Computed values

compound	space group	system	theory	result
Ni2Ga4O9	Pbam, no. 55	-	r²SCAN	net spin moment 0.25 Bohr magnetons per atom
MgCdZn2S4	P3m1, no. 156	-0.75% uniaxial deformation along [11-20]	PBE+D3(BJ)	hole conductivity effective mass (directional harmonic mean) 0.550 m₀; E_strained − E_unstrained 0.209 meV per atom; uniaxial stress (tension positive) -0.418 GPa